First-principles data

Ta5Mo4Fe (space group R-3m, #166), wavelength: 633, thickness: 10
functional: r²SCAN
yellowness b*: 3
chroma C*: 4
share of sunlight that a flat surface absorbs: 36 %
transmittance of daylight through a film 10 nm thick: 21 %
width of the hyperbolic range of photon energy: 0.00 eV
contrast of the reflectance between polarisations at 633 nm: 1 points

Mg6TlIn3 (space group P2_1/m, #11), wavelength: 1240, thickness: 10
functional: r²SCAN
yellowness b*: -1
chroma C*: 1
share of sunlight that a flat surface absorbs: 16 %
transmittance of daylight through a film 10 nm thick: 15 %
width of the hyperbolic range of photon energy: 0.00 eV
contrast of the reflectance between polarisations at 1240 nm: 5 points

D019 Ti3In, wavelength: 532, thickness: 10
functional: PBEsol
yellowness b*: 0.0
chroma C*: 2
share of sunlight that a flat surface absorbs: 40 %
transmittance of daylight through a film 10 nm thick: 21 %
width of the hyperbolic range of photon energy: 0.00 eV
contrast of the reflectance between polarisations at 532 nm: 4 points

AuBe2 (space group Fd-3m, #227), wavelength: 633, thickness: 10
functional: r²SCAN
yellowness b*: 3
chroma C*: 6
share of sunlight that a flat surface absorbs: 41 %
transmittance of daylight through a film 10 nm thick: 38 %
width of the hyperbolic range of photon energy: 0.00 eV
contrast of the reflectance between polarisations at 633 nm: 0 points

Y3GaO (space group Pnma), wavelength: 555, thickness: 200
functional: r²SCAN
yellowness b*: 5
chroma C*: 5
share of sunlight that a flat surface absorbs: 53 %
transmittance of daylight through a film 200 nm thick: 0.00 %
width of the hyperbolic range of photon energy: 0.00 eV
contrast of the reflectance between polarisations at 555 nm: 10 points

Tm6Ni2Sn (space group Immm, #71), wavelength: 633, thickness: 10
functional: PBEsol
yellowness b*: 3
chroma C*: 3
share of sunlight that a flat surface absorbs: 42 %
transmittance of daylight through a film 10 nm thick: 27 %
width of the hyperbolic range of photon energy: 0.00 eV
contrast of the reflectance between polarisations at 633 nm: 13 points

La3SiN (space group Pnma, #62), wavelength: 1550, thickness: 10
functional: PBEsol
yellowness b*: 6
chroma C*: 6
share of sunlight that a flat surface absorbs: 47 %
transmittance of daylight through a film 10 nm thick: 30 %
width of the hyperbolic range of photon energy: 0.00 eV
contrast of the reflectance between polarisations at 1550 nm: 6 points

full-Heusler Ni2HfSn (space group Fm-3m, #225), wavelength: 555, thickness: 200
functional: PBEsol
yellowness b*: -2
chroma C*: 4
share of sunlight that a flat surface absorbs: 51 %
transmittance of daylight through a film 200 nm thick: 0.00 %
width of the hyperbolic range of photon energy: 0.00 eV
contrast of the reflectance between polarisations at 555 nm: 0 points